DFT results

HSE06@PBE gives WMo₃O₁₂ (Cm, monoclinic) a calculated electronic band gap of 3.13 eV.
DFT-LDA predicts that TaMo₄ (110) (I4/m, tetragonal) (film thickness 9.9 Å) has a workfunction of 4.19 eV.
EAM (force field) predicts that PtCuAl₄ (Cmme, orthorhombic) (remark: doubtful: it relaxed to a cell whose proportions differ from the given one's by over 8%) has an average volume per atom of 16.4 Å3/atom.
SevenNet-0 (machine-learned potential) predicts that LuSc₃Ga₂Al₂O₁₂ (R3, rhombohedral) has a bulk modulus of 169 GPa.
GGA-PBEsol gives NiPdGe (P6̄2m, hexagonal) (remark: doubtful) an average DOS within approximately ±0.4 eV of the Fermi level of 0.417 states/eV per atom.
MACE-MPA-0 (machine-learned potential) gives BaCaAl4Ga4 (Cmmm) a G_VRH of 27.60 GPa, a polycrystalline Young's modulus (Hill) of 69.70 GPa, a highest phonon frequency at q = 0 for the cell used in the calculation of 239.6 cm⁻¹ and an energy of mixing ΔE_mix (reference states: BaCaAl₈ and BaCaGa₈, both in space group Cmmm) of -47.50 meV atom⁻¹.
GGA-PBE gives Hf2Sn2Se3S5 (Cm) (remark: doubtful: it includes the strain energy of another functional's geometry) a formation enthalpy of -0.88 eV per atom.
r²SCAN gives a two-dimensional crystal of scacchite (MnCl₂) (3L) (remark: not the ground state) a maximum site-projected spin moment of 4.528 μ_B.
DFT-LDA gives a S_Se center (next to 3 Mo) in TaMoSe₄ (P6̄m2, hexagonal) (1 of 16 replaced) (remark: doubtful: it includes the strain energy of another functional's geometry) a substitution energy of -0.70 eV.
GGA-PBEsol gives a V_Si× center in Hf₃Si₃N₈ (R3, rhombohedral) (periodic cell with 28 atoms) an average displacement of first-nearest-neighbor atoms away from the defect site of 0.347 angstrom and a maximum atomic displacement in the host lattice of 0.702 angstrom.
GGA-PBEsol predicts that a V_Ge× center (site 1 of 4) in Sn₂Ge₇Si₇ (C2, monoclinic) (periodic cell with 32 atoms) has an average displacement of first-nearest-neighbor atoms away from the defect site of -0.478 angstrom and a maximum atomic displacement in the host lattice of 0.674 angstrom.
GGA-PBEsol gives Ge₅Si₇ (R3, rhombohedral) a calculated widest band gap in the vicinity of the Fermi level of 0.307 eV and a calculated energy gap between occupied and unoccupied states of 0.307 eV.
GGA-PBE gives PdNiGe₂ (110) (Pmm2, orthorhombic) (film thickness 9.7 Å) a workfunction of 4.62 eV.
Experiment gives NaFeO2 (β, Pna21) an ordered moment of 4.2 μB (for Fe, 290 K). GGA-PBE gives NaFeO₂ (C2/m, monoclinic) a maximum site-projected spin moment of 3.998 μ_B.
GGA-PBE gives a neutral In-on-As antisite (site 2 of 5) in In2Ga2AlAs5 (Cm) (30-atom cell, from the pure elements) (remark: doubtful: it includes the strain energy of another functional's geometry) an E_f of 2.31 eV.
WC gives a V_N× center (site 3 of 3) in Ga₃AlN₃As (P3m1, trigonal) (32-atom supercell, referenced to the pure elements) (remark: doubtful: it includes the strain energy of another functional's geometry) an E_f of 1.65 eV.